Computed values

Calculations on LiAuB2C2 (P-3m1) with PET-OMat-S (machine-learned potential) yield an incompressibility of 91 GPa.